First-principles data

With r²SCAN molecular dynamics, we obtain for the recoil ejection of F from the surface of fluorinated Al2O3(0001) (α phase) with bridging F at 15.3 per nm² (kick 25° from the outward normal at a random open azimuth to the F atom, which has 2 F-Al bonds to the surface and is outermost, 1.37 nm² cell at 0 K, one trajectory after a recoil of 9.549 eV) a surface-normal KE of F (t = 67.68 fs) of 1.19 eV.

Calculations on SiHI2 on Si-terminated tetragonal MoSi2(112) with 5.6 preadsorbed I atoms per nm² (1.24 nm² cell) with rev-vdW-DF2 (remark: this method missed its lab check on clean surfaces; the surface itself rearranges; the layer rearranges into a higher form than its reference, and a lower one may exist; the search may have missed a lower arrangement of the layer) yield a formation energy w.r.t. HI(g) + SiH4(g) + H2(g) of -1.45 eV.

With PBE0-D3(BJ)//ωB97X-D3(BJ), we obtain for the gas-phase protolysis Ir(acac)3 + CH3OH → Ir(CH3O)(acac)2 + Hacac (Hacac: acetylacetone (enol), acac: acetylacetonate) (remark: the same calculation in ωB97M-V missed its lab check on transition metals' reaction enthalpies) a heat of reaction ΔH at 298 K of 166.6 kJ mol⁻¹.

With r²SCAN+rVV10, we obtain for a ZrSSe-on-ZrSe2 heterobilayer at a fractional upper-layer shift of 5/6 of the long unit-cell diagonal from the AbC CaB registry, ZrSSe ordered S-Zr-Se bottom to top (sites lettered from the bottom, anions in capitals, strained to a common lattice, AbC AbC is at 1/3) (remark: not checked against measurements) a relative energy with respect to AbC AbC stacking of 54.58 meV per unit cell, an interlayer separation measured between the facing planes of atoms of 3.421 Å and an electrostatic potential offset between vacuum plateaus (top minus bottom) of -89.1 mV.

With r²SCAN+rVV10, we obtain for a gain peak (mostly the C-H stretch of CH3 bonded to N; the highest in wavenumber of 3 such) in the infrared difference spectrum (after less before, reacting groups only, field normal to the surface, 20 cm-1 line width) of the step Ti(NMe2)4 → Ti(NMe2)3* + NMe2* on (2×2)-O/Ru(0001), 0.25 ML in hcp hollow sites (1.0 nm² cell) (remark: not checked against measurements; the product may have lower forms) a per-cell gain in infrared absorption intensity, given as that of one equally tall line of 59 km/mol.

With r²SCAN+rVV10, we obtain for the band of the bend of OH bonded to Si (mixed with the bend of OH bonded to Ru and Si; the lower in wavenumber of 2 such; one mode per cell) at the reacting site before the step O-H* + O-Ru(EtCp)* → (O)2Ru* + EtCpH (earlier: Ru(EtCp)(dmpd) binds at O-H and loses dmpd as Hdmpd; dmpd = 2,4-dimethylpentadienyl) on a-SiO2 with 4.1 surface OH sites per nm² (1.5 nm² cell) (remark: not checked against measurements; one small patch, and a learned potential made the glass) a surface-normal component of the infrared intensity per cell of 12 km/mol.

With r²SCAN ΔSCF on r²SCAN+rVV10 geometries, we obtain for a C atom (in C3H5O2; bonded to 2 H and 2 C) of reacted EtCOOH (split into C3H5O2 (on Hf) and H (on O)) on clean m-HfO2(-111) (coverage 0.76 per nm²) (remark: not checked against measurements; other products may be lower) a core-level C 1s binding-energy shift (relative to C bonded to 2 H and 2 C in gaseous EtCOOH) of -0.94 eV, an initial-state part of the C 1s shift (relative to C bonded to 2 H and 2 C in gaseous EtCOOH) of 0.21 eV and a final-state (screening) part of the C 1s shift (relative to C bonded to 2 H and 2 C in gaseous EtCOOH) of -1.15 eV.

Calculations on Pt on Sn's site in rutile SnO2 (P42/mnm) (charge +1, spin 1/2, about D2h symmetry, nucleus: Pt with 6 O at 1.94 to 2.00 Å, part of the defect and with the most spin) with DD-PBE0 on HSE06 geometries yield a N↑ − N↓ in the atom's Voronoi cell of 0.448 electrons.

With transition-state theory with Eckart tunneling on ωB97M-V//ωB97X-D3(BJ), we obtain for the protolytic elimination of HF from TaHF4 + H2 to form TaH2F3 in the gas phase (remark: this method missed its lab check on rates) a log₁₀[k∞(100 °C)/(cm³ molec⁻¹ s⁻¹)] of -34.5, a log₁₀[k∞(200 °C)/(cm³ molec⁻¹ s⁻¹)] of -29.7, a log₁₀[k∞(300 °C)/(cm³ molec⁻¹ s⁻¹)] of -26.6 and a log₁₀[k∞(400 °C)/(cm³ molec⁻¹ s⁻¹)] of -24.4.

With r²SCAN with a full core hole, we obtain for a hydroxyl's O at interstitial H (charge +1) in a-GaZnO (Ga:Zn = 1:5) (remark: such values missed their lab check; a learned potential made the glass; some sites include a lasting rearrangement of the glass) an arithmetic mean of the oxygen K-edge onsets of 28 sites (defined at 0.25 Mb, 1 eV spectral broadening, energy axis calibrated with the measured ZnO peak) of 533.64 eV, an O K-edge XANES onset energy (minimum across 28 sites, 0.25 Mb cross-section criterion, 1 eV broadening, energy scale aligned with the measured ZnO peak) of 533.11 eV, a maximum O K-edge absorption onset over 28 sites (cross-section threshold 0.25 Mb, 1 eV broadening, calibrated to the measured ZnO peak) of 534.23 eV, a 1σ spread in the O K-edge onset energy across 28 sites of 0.26 eV, an O K-edge XANES onset at 0.25 Mb (mean of the 5 sites with 1 Ga and 2 Zn nearest neighbours, broadened by 1 eV, energy scale aligned to the measured ZnO peak) of 533.73 eV and an O K-edge onset for O bonded to 3 Zn (σ = 0.25 Mb, 1 eV broadening, calibrated to expt. ZnO peak, avg. of 19 sites) of 533.63 eV.

With HISS, we obtain for an O vacancy complexed with NH near the amorphous SiO2/monolayer MoS2 interface (1.8 Å into the amorphous SiO2 from interface 1) (remark: one site in one model; not checked against measurements) a passivation reaction energy (negative if exothermic) exchanging atoms with N2 molecules and H2 molecules (Fermi level at mid-gap of monolayer MoS2) of -3.57 eV and a passivation reaction energy (negative if exothermic) from NH3, releasing H2 (Fermi level at mid-gap of monolayer MoS2) of -2.34 eV.

Calculations on the Sc_Zr-v_O associate in monoclinic zirconium oxide (charge +2, spin 1/2, on the O site with 3 Zr at a mean 2.09 Å, about C1 symmetry, nucleus: Sc with 6 O at 2.04 to 2.17 Å, part of the defect, 2.17 Å from the atom with the most spin) with r²SCAN on HSE06 geometries (remark: not checked against measurements; the sign means little, as η is near 1) yield a CQ(⁴⁵Sc) of -30.0 MHz.

Calculations on the Ni_V defect in vanadium mononitride (P-6m2) with RPBE on r²SCAN geometries (remark: not checked against measurements) yield a solution energy of Ni relative to bulk Ni and bulk V of 3.73 eV.

With DFT (PBEsol), we obtain for an NbOI2-type monolayer of TiOCl2 (relaxed from a polar start) (remark: not checked against measurements) a lattice parameter along the metal-oxygen chain axis of 3.751 Å, a repeat distance along the halogen-bridged axis of 6.904 Å, an out-of-plane distance Δz between the two surface atomic planes of 3.34 Å, a metal pairing distortion, long minus short metal–metal distance across the halide bridges of 0.000 Å, a 2D in-plane polarization Pin of 216 pC/m and a mean effective charge of a metal cation over its polar off-centre shift of 9.4 e.

Calculations on Mn5 cluster adsorbed on monolayer MoSe2 (unreacted with the surface) with rev-vdW-DF2 (remark: the same calculation in r2SCAN+rVV10 missed its lab check; rests on an intact structure that is metastable against reacting with the surface; the program warned about an electronic state; its magnetic state differs between methods) yield a heaped or upright minus flat-lying energy difference of -0.96 eV.

Calculations on the splitting of a free NbCl4(NCO) molecule into neutral NbCl3(NCO) and Cl fragments with CCSD(T)//ωB97X-D3(BJ) (remark: not checked against measurements; some of this molecule's thresholds have a large triples correction) yield a BDE(0 K) of 3.01 eV.

Calculations on an extra Mo atom in amorphous TiSi2O6 (mean over cells' lowest sites) with r²SCAN+rVV10 on r²SCAN geometries (remark: not checked against measurements; a learned potential made the glass; charge or spin leaves the guest in some cells; an electronic state is unsure) yield an ε(0/+) − Ev of 3.14 eV.

Calculations on the gas-phase dissociation SbH2(OtBu) → SbH2 + OtBu with CCSD(T)//ωB97X-D3(BJ) (remark: not checked against measurements) yield a BDE(0 K) of 2.82 eV.

With HSE06 ΔSCF on r²SCAN geometries, we obtain for the Ga_Al-v_N associate in aluminum nitride (charge +3, atom: Ga with 3 N at 1.86 to 1.87 Å, part of the defect) (remark: such values missed their lab check, which had only other elements) a Ga 2p core-level binding energy shift relative to substitutional Ga on the Al site in charge state 0 of 2.38 eV.

With harmonic transition-state theory on rev-vdW-DF2, we obtain for the dissociation of adsorbed SiI3N(C(CH3)(NCH(CH3)2))(CH(CH3)2) into adsorbed iPr-amd and adsorbed SiI3 on Co/Si-terminated CoSi2(110) (iPr-amd: N,N'-diisopropylacetamidinate) (remark: this method missed its lab check on barriers; a lower, chelated state may have been missed) a decadic logarithm of the forward rate coefficient in s⁻¹ at 200 °C of 0.1, a decadic logarithm of the forward rate coefficient in s⁻¹ at 300 °C of 2.3 and a decadic logarithm of the forward rate coefficient in s⁻¹ at 400 °C of 3.8.

Calculations on the reaction Si-O + NH3 → Si-NH2 + H-O of one molecule with one Si-O bond in glassy La2Si2O7 (at one 1.62 Å bond picked for a low transition state, with the attacked Si bonded to 4 O, and the leaving O to 1 Si and 2 La at angles of 85° and 125° to the bond) with PBE0-D3(BJ) on r²SCAN+rVV10 geometries (remark: barely checked against measurements; a learned potential made the glass; other bonds change too; probably about 0.2 eV too low, to judge by coupled cluster on molecules; the search is unsure in glasses with a metal; the highest of 3 saddles; a higher saddle may lie on the way) yield a transition-state energy relative to the gas-phase molecule and pristine glass of 0.47 eV.

With ωB97X-D3(BJ), we obtain for the protolytic elimination of HCl from NiCl2 + CH3CH2OH to form Ni(CH3CH2O)Cl in the gas phase a ΔS_rxn at 298 K and 1 bar of 1.9 J/(mol K) and a ZPE contribution to the enthalpy of reaction of -11.7 kJ mol⁻¹.

Calculations on the removal of one surface atom as ZnF2(g) on rearranged form of fluorinated wurtzite ZnO(10-10), with F, after replacing 0.7 O per nm² by 2 F each (1.34 nm² cell) with RPBE//r²SCAN+rVV10 (remark: not checked against measurements; an upper bound) yield a minimum removal energy over the sites sampled, any ligands coming from the surface of 2.07 eV.

With HSE06 hybrid DFT, we obtain for the Tc_In defect in bixbyite indium sesquioxide (Ia-3) (charge +3, spin 1/2, on the In site with 6 O at a mean 2.19 Å, about C2 symmetry, nucleus: O with 1 Tc at 1.78 Å and 1 In at 2.40 Å, 1.78 Å from the atom with the most spin, mean of 2 alike) an isotropic part of the ¹⁷O hyperfine tensor of 0.92 MHz, a uniaxial hyperfine constant b of the oxygen-17 nucleus (A∥ = a + 2b) of -5.44 MHz, a N↑ − N↓ in the atom's Voronoi cell of -0.009 electrons and a p-orbital spin population in the atom's PAW sphere of -0.018 electrons.

Calculations on monoclinic P21/c Hf0.75Zr0.25O2 with 3.12% cation-site Ca doping and 1.56% of O sites vacant for charge compensation (stress-free, one quasi-random Hf23Zr8CaO63 cell) with r²SCAN+rVV10 (remark: not checked against measurements) yield an energy difference from the polar Pca2_1 phase, E − E(Pca2_1) of -35.1 meV per formula unit.

With r²SCAN+rVV10, we obtain for a slab model of the orthorhombic Pbcn Hf0.5Zr0.5O2 (011) surface (free-standing, 8 cation layers) (indexed on a 4.9 × 5.7 × 5.2 Å cell, Hf and Zr in alternate planes, with 3 H2O taken up on each face per 38 Å² cell) (remark: not checked against measurements) an energy above the monoclinic bulk (space group P21/c), with H2O referenced to the free molecule at 0 K of 95.2 meV per cation and a relative energy of the parent bulk polymorph, referenced to bulk monoclinic P21/c of 131.9 meV per cation.

With RPBE//r²SCAN+rVV10, we obtain for the reaction SiH4 → SiH3* + H* (dissociative adsorption) on unpassivated Pt(111) surface (1.07 nm² cell) (remark: not checked against measurements; its electronic state is in doubt; other bonds change too) a reaction energy relative to the separated reactants of -1.79 eV.

Calculations on the Hf_Si defect in tungsten disilicide (I4/mmm) (rich limits set by the pure elements or spontaneous vacancies, ignoring other compounds) with PBEsol on r²SCAN geometries (remark: not checked against measurements; may not be converged with the cell's size) yield a defect formation energy of dissolved Hf, W-rich chemical potentials, bulk Hf reference of 1.50 eV and a defect formation energy of dissolved Hf, Si-rich chemical potentials, bulk Hf reference of 2.17 eV.

With r2SCAN meta-GGA, we obtain for a Zn atom (bonded to 4 O at 1.95 to 2.00 Å) in amorphous In-Zn oxide (In:Zn = 1:2) (defect-free, quenched sample 3) (remark: such values missed their lab check; a learned potential made the glass) a C_Q(⁶⁷Zn) of -19.0 MHz and a quadrupolar asymmetry of 0.29.

Calculations on the Au_Ge defect in cristobalite-like germanium diselenide (I-42d) with DD-RSH-CAM (remark: spin-orbit coupling matters here, and is left out; less sure for a partly filled d or f shell) yield an ε(+/2+) − Ev of 0.51 eV, an Ec − ε(+/2+) of 2.35 eV, an ε(−/+) − Ev of 0.89 eV, an Ec − ε(−/+) of 1.96 eV, an ε(2−/−) − Ev of 1.84 eV and an Ec − ε(2−/−) of 1.01 eV.

Calculations on the v_Ti defect in rutile titania (P42/mnm) (net spin 1 μB at charge -1 and 0 μB at charge -2, in a metastable form at charge -2) with HSE06 + one-dimensional multiphonon theory (remark: one charge is never the lowest (negative U); depends on the cell's size; the host also self-traps holes; from an extrapolated curve; near or past the s-wave limit, so it only shows fast capture; such values missed their lab check badly, and real capture can be far faster) yield a direct NMP hole capture cross section, 300 K, charge state -2 of 1.9e-14 cm², a direct NMP hole capture cross section, 150 K, charge state -2 of 3.4e-14 cm², a direct NMP hole capture cross section, 450 K, charge state -2 of 1.3e-14 cm², a Cp (300 K, direct multiphonon capture, defect charge q = -2 before capture) of 1.4e-07 cm³/s and a local Arrhenius activation energy of the cross-section for capturing a hole at charge -2, near 300 K of -0.02 eV.

Calculations on Si on Ga's site next to Zn on Ga's site in beta-Ga2O3 (C2/m) (charge +1, at a 4-fold site of Ga, C1 symmetry, local vibrational mode: the highest of 4, mainly a stretch of O-Si) with r2SCAN meta-GGA (remark: its lab check passed, but had no case like this) yield an isotopic shift Δν in the harmonic approximation (³⁰Si relative to ²⁸Si at the Si atom of the defect) of -11.9 cm^-1 and a ¹⁶O → ¹⁸O isotope shift of the harmonic frequency for an O atom 1.62 Å from the defect Si atom of -26.9 cm^-1.